Simulation summary

crystal, space group, system, functional, remark, result
cubic molybdenum, Im-3m, "substrate-free layer, 0.16 nm thick, parallel to the (100) plane, 1 ML, T = 300 K, I ∥ [001]", PBEsol on rescaled r2SCAN geometries, not checked against measurements; the relaxation wasn't fully converged, ballistic conductance per unit width 4.29 G₀/nm; G_ballistic/A 2.12 ×10¹⁵ S/m²; ballistic conductance per unit area relative to bulk 1.62; CRTA conductivity divided by the bulk value at identical τ 0.952; relative contribution of the majority spin channel to the total ballistic conductance 71 %
cubic scandium trialuminide, Pm-3m, "substrate-free layer, 0.72 nm thick, parallel to the (110) plane, 5-atomic-layer slab, Al termination on both surfaces, ordered H overlayer adsorbed on the upper one at a coverage of 4.2 atoms/nm², 300 K, current ∥ [001]", DFT-r2SCAN, not checked against measurements, ballistic conductance per unit width 6.23 G₀/nm; G_ballistic/A 0.668 ×10¹⁵ S/m²; ballistic conductance per unit area relative to bulk 1.15; CRTA conductivity divided by the bulk value at identical τ 0.785; ballistic conductance ratio G/G_clean (same crystallographic direction) 0.845
cubic iridium, Fm-3m, "substrate-free layer, 1.16 nm thick, parallel to the (100) plane, 6 atomic layers thick, top surface covered by an ordered hydrogen overlayer at 6.7 atoms nm⁻², T = 300 K, current ∥ [011]", PBEsol on rescaled r2SCAN geometries, not checked against measurements, ballistic conductance per unit width 20.7 G₀/nm; G_ballistic/A 1.39 ×10¹⁵ S/m²; ballistic conductance per unit area relative to bulk 0.682; CRTA conductivity divided by the bulk value at identical τ 0.499; ballistic conductance ratio G/G_clean (same crystallographic direction) 0.803
cubic titanium nitride, Fm-3m, "substrate-free layer, 1.83 nm thick, parallel to the (111) plane, 15 atomic layers thick, Ti-terminated top and bottom, current in the [10-1] direction at 300 K", PBEsol on rescaled r2SCAN geometries, not checked against measurements, ballistic conductance per unit width 15.1 G₀/nm; G_ballistic/A 0.641 ×10¹⁵ S/m²; ballistic conductance per unit area relative to bulk 0.505; CRTA conductivity divided by the bulk value at identical τ 0.265; relative contribution of the majority spin channel to the total ballistic conductance 42 %
cubic cobalt monosilicide, P2_13, "substrate-free layer, 0.22 nm thick, parallel to the (100) plane, at 300 K, transport along the better-conducting in-plane <100> axis, 4 atomic layers thick, two Co/Si surfaces each cut 0.87 Å above the adjacent Co/Si layer", RPBE on rescaled r2SCAN geometries, not checked against measurements; the relaxation wasn't fully converged; functionals differ widely on its moments, ballistic conductance per unit width 2.65 G₀/nm; G_ballistic/A 0.922 ×10¹⁵ S/m²; ballistic conductance per unit area relative to bulk 12.2; CRTA conductivity divided by the bulk value at identical τ 39.4; relative contribution of the majority spin channel to the total ballistic conductance 56 %
hexagonal molybdenum phosphide, P-6m2, "substrate-free layer, 3.98 nm thick, parallel to the (0001) plane, 25 atomic layers thick, Mo-terminated top and bottom, current in the [1-100] direction at 300 K", DFT-r2SCAN, not checked against measurements, G_ball/W (ΔEF = -0.2 eV) 29.2 G₀/nm; G_ball/W (ΔEF = -0.1 eV) 29.9 G₀/nm; G_ball/W (ΔEF = +0.1 eV) 28.0 G₀/nm; G_ball/W (ΔEF = +0.2 eV) 27.6 G₀/nm
NiAl, Pm-3m, "free-standing 0.61 nm thick (110) film, 3 atomic layers, with 8.6 F atoms/nm² adsorbed in an ordered layer on the top face, 300 K, current along [001]", RPBE on rescaled r2SCAN geometries, not checked against measurements, G_ball/W (ΔEF = -0.2 eV) 5.89 G₀/nm; G_ball/W (ΔEF = -0.1 eV) 5.72 G₀/nm; G_ball/W (ΔEF = +0.1 eV) 7.08 G₀/nm; G_ball/W (ΔEF = +0.2 eV) 6.68 G₀/nm
TaN, P-6m2, "free-standing 1.01 nm thick (0001) film, 7 atomic layers, both faces Ta-terminated, 300 K, current along [11-20]", PBEsol + non-self-consistent spin-orbit coupling on rescaled r2SCAN geometries, not checked against measurements; functionals differ widely on its moments, G_ball/W (ΔEF = -0.2 eV) 10.0 G₀/nm; G_ball/W (ΔEF = -0.1 eV) 9.21 G₀/nm; G_ball/W (ΔEF = +0.1 eV) 6.96 G₀/nm; G_ball/W (ΔEF = +0.2 eV) 5.70 G₀/nm
RuAl, Pm-3m, "free-standing 1.48 nm thick (110) film, 7 atomic layers, 300 K, current along [001]", DFT-r2SCAN, "not checked against measurements; magnetic here, unlike the bulk, perhaps spuriously; functionals differ widely on its moments", ballistic conductance per unit width 21.0 G₀/nm; G_ballistic/A 1.10 ×10¹⁵ S/m²; ballistic conductance per unit area relative to bulk 0.869; CRTA conductivity divided by the bulk value at identical τ 0.722; relative contribution of the majority spin channel to the total ballistic conductance 51 %
tetragonal tantalum phosphide, I4_1md, "substrate-free layer, 1.74 nm thick, parallel to the (112) plane, [1-10] transport at 300 K, 16 atomic planes, top and bottom surfaces differ, upper one terminated by Ta", RPBE on rescaled r2SCAN geometries, not checked against measurements; functionals differ widely on its moments, G_ball/W (ΔEF = -0.2 eV) 2.65 G₀/nm; G_ball/W (ΔEF = -0.1 eV) 3.68 G₀/nm; G_ball/W (ΔEF = +0.1 eV) 3.27 G₀/nm; G_ball/W (ΔEF = +0.2 eV) 3.40 G₀/nm
cubic cobalt disilicide, Fm-3m, "substrate-free layer, 0.75 nm thick, parallel to the (110) plane, 4 atomic layers thick, top surface covered by an ordered oxygen overlayer at 5 atoms nm⁻², T = 300 K, current ∥ [001]", PBEsol on rescaled r2SCAN geometries, not checked against measurements, ballistic conductance per unit width 5.15 G₀/nm; G_ballistic/A 0.531 ×10¹⁵ S/m²; ballistic conductance per unit area relative to bulk 0.659; CRTA conductivity divided by the bulk value at identical τ 0.318; ballistic conductance ratio G/G_clean (same crystallographic direction) 0.791
cubic tantalum, Im-3m, "substrate-free layer, 0.66 nm thick, parallel to the (100) plane, d = 4 ML, current parallel to [011], T = 300 K", RPBE on rescaled r2SCAN geometries, not checked against measurements, G_ball/W (ΔEF = -0.2 eV) 8.54 G₀/nm; G_ball/W (ΔEF = -0.1 eV) 7.72 G₀/nm; G_ball/W (ΔEF = +0.1 eV) 7.82 G₀/nm; G_ball/W (ΔEF = +0.2 eV) 10.1 G₀/nm
tetragonal molybdenum disilicide, I4/mmm, "substrate-free layer, 0.68 nm thick, parallel to the (110) plane, 3 atomic layers thick, top surface covered by an ordered chlorine overlayer at 5.6 atoms nm⁻², T = 300 K, current ∥ [1-10]", DFT-r2SCAN, not checked against measurements, ballistic conductance per unit width 5.54 G₀/nm; G_ballistic/A 0.632 ×10¹⁵ S/m²; ballistic conductance per unit area relative to bulk 5.62; CRTA conductivity divided by the bulk value at identical τ 3.05; ballistic conductance ratio G/G_clean (same crystallographic direction) 0.968
CuAl2, I4/mcm, "free-standing 0.57 nm thick (110) film, 5 atomic layers, both faces Al-terminated and cut 1.35 Å above the next Al layer, with 4.9 H atoms/nm² adsorbed in an ordered layer on the top face, 300 K, current along [1-1-1]", RPBE on rescaled r2SCAN geometries, not checked against measurements, ballistic conductance per unit width 6.26 G₀/nm; G_ballistic/A 0.841 ×10¹⁵ S/m²; ballistic conductance per unit area relative to bulk 0.866; CRTA conductivity divided by the bulk value at identical τ 0.548; ballistic conductance ratio G/G_clean (same crystallographic direction) 0.803
TiSi, Pnma, "free-standing 1.3 nm thick (100) film, 16 atomic layers, both faces Ti-terminated and cut 0.86 Å above the next Si layer, 300 K, current along [010]", DFT-r2SCAN, not checked against measurements; very sensitive to the Fermi level, ballistic conductance per unit width 2.14 G₀/nm; G_ballistic/A 0.127 ×10¹⁵ S/m²; ballistic conductance per unit area relative to bulk 0.507; CRTA conductivity divided by the bulk value at identical τ 0.247
cubic copper, Fm-3m, "substrate-free layer, 0.76 nm thick, parallel to the (110) plane, 6 atomic layers thick, top surface covered by an ordered oxygen overlayer at 5.5 atoms nm⁻², T = 300 K, current ∥ [001]", RPBE on rescaled r2SCAN geometries, not checked against measurements, ballistic conductance per unit width 6.18 G₀/nm; G_ballistic/A 0.615 ×10¹⁵ S/m²; ballistic conductance per unit area relative to bulk 0.585; CRTA conductivity divided by the bulk value at identical τ 0.277; ballistic conductance ratio G/G_clean (same crystallographic direction) 0.628